First-principles data

At the DFT (PBEsol) level, Rh/Rh(111), single adatom at a B-type step with alternating Rh and Bi edge atoms (remark: the same calculation in r2SCAN+rVV10 missed its lab check on metal adatoms; the added element's arrangement is assumed; one such structure, met by chance) shows an adsorption energy from the free atom, once it has entered or rearranged the surface of -6.765 eV.

According to RPBE, a single Mo adatom on Co(0001) with Pb in a quarter of its top layer (remark: the same calculation in r2SCAN+rVV10 missed its lab check on metal adatoms; the added element's arrangement is assumed; one such structure, met by chance) has an adsorption energy from the free atom, once it has entered or rearranged the surface of -4.982 eV.

According to r²SCAN+rVV10, a single W adatom on Si(100)-(2×1), with one Cl on each dimer atom (remark: this method missed its lab check on metal adatoms; one such structure, met by chance) has an adsorption energy from the free atom, once it has entered or rearranged the surface of -5.112 eV.

At the r²SCAN+rVV10 level, a single tungsten adatom on a bare InP(110) surface (remark: this method missed its lab check on metal adatoms; one such structure, met by chance) shows an adsorption energy from the free atom, once it has entered or rearranged the surface of -4.949 eV.

According to r²SCAN+rVV10, a single Ru adatom on Mo(110) with Ag in a quarter of its top layer (remark: this method missed its lab check on metal adatoms; the added element's arrangement is assumed; one such structure, met by chance) has an adsorption energy from the free atom, once it has entered or rearranged the surface of -7.230 eV.

At the r²SCAN+rVV10 level, a single Rh adatom at a close-packed step of Cu(100) (remark: this method missed its lab check on metal adatoms; one such structure, met by chance) shows an adsorption energy from the free atom, once it has entered or rearranged the surface of -4.984 eV.

According to r²SCAN+rVV10, an adsorbed Ta monomer on Ru(0001) with a complete H adlayer occupying the threefold fcc sites (remark: this method missed its lab check on metal adatoms; one such structure, met by chance) has an adsorption energy from the free atom, once it has entered or rearranged the surface of -6.652 eV.

At the rev-vdW-DF2 level, a single Ru adatom on clean tetragonal W2N(001) (β-Mo2N structure) (remark: the same calculation in r2SCAN+rVV10 missed its lab check on metal adatoms; the surface is metastable, as it has a lower form; one such structure, met by chance) shows an adsorption energy from the free atom, once it has entered or rearranged the surface of -6.764 eV.

At the r²SCAN+rVV10 level, a single Ru adatom on W(110) with Au in a quarter of its top layer (remark: this method missed its lab check on metal adatoms; the added element's arrangement is assumed; one such structure, met by chance) shows an adsorption energy from the free atom, once it has entered or rearranged the surface of -7.677 eV.

At the r²SCAN+rVV10 level, a single Ru adatom on bare wurtzite ZnO(10-10) (remark: this method missed its lab check on metal adatoms; functionals disagree on its spin; one such structure, met by chance) shows an adsorption energy from the free atom, once it has entered or rearranged the surface of -2.878 eV.

At the r²SCAN+rVV10 level, a single Hf adatom on monolayer MoS2 (remark: this method missed its lab check on metal adatoms; one such structure, met by chance) shows an adsorption energy from the free atom, once it has entered or rearranged the surface of -4.608 eV.

At the r²SCAN+rVV10 level, a single Ir adatom at a B step (with a triangular microfacet), with Ti in every second site of its edge, of Ir(111) (remark: this method missed its lab check on metal adatoms; the added element's arrangement is assumed; one such structure, met by chance) shows an adsorption energy from the free atom, once it has entered or rearranged the surface of -7.140 eV.

According to r²SCAN+rVV10, a single Ru adatom on Ta(110) with Bi in a quarter of its top layer (remark: this method missed its lab check on metal adatoms; a lower site may have been missed; the added element's arrangement is assumed; one such structure, met by chance) has an adsorption energy from the free atom, once it has entered or rearranged the surface of -8.179 eV.

At the rev-vdW-DF2 level, an isolated Ta adatom on clean β-Mo2N(001) (remark: the same calculation in r2SCAN+rVV10 missed its lab check on metal adatoms; one such structure, met by chance) shows an adsorption energy from the free atom, once it has entered or rearranged the surface of -7.171 eV.

At the r²SCAN+rVV10 level, a single N adatom on bare GaN(10-10) (remark: not checked against measurements; one such structure, met by chance) shows an adsorption energy from the free atom, once it has entered or rearranged the surface of -3.206 eV.

According to r²SCAN+rVV10, a single Cu adatom on Al(110) (remark: this method missed its lab check on metal adatoms; one such structure, met by chance) has an adsorption energy from the free atom, once it has entered or rearranged the surface of -4.195 eV.

According to r²SCAN+rVV10, a single W adatom at a B step (with a triangular microfacet) of Au(111) (remark: this method missed its lab check on metal adatoms; probably depends on the cell's size; one such structure, met by chance) has an adsorption energy from the free atom, once it has entered or rearranged the surface of -5.502 eV.

At the r²SCAN+rVV10 level, a single Ir adatom on TiN(111), with a full layer of O in the places of the next N (remark: this method missed its lab check on metal adatoms; an idealized termination; one such structure, met by chance) shows an adsorption energy from the free atom, once it has entered or rearranged the surface of -2.928 eV.